compound	space group	theory	remark	result
ordered Sc0.5In0.25Al0.25N	P2/m	PBEsol on HSE06 bands with spin–orbit coupling	-	orientation-averaged electron mobility at 300 K 166.1 cm² V⁻¹ s⁻¹; μp at 300 K (isotropic average) 70.17 cm² V⁻¹ s⁻¹
CuGe2P3	Imm2	HSE	doubtful: it includes the strain energy of another functional's geometry	formation enthalpy -0.12 eV/atom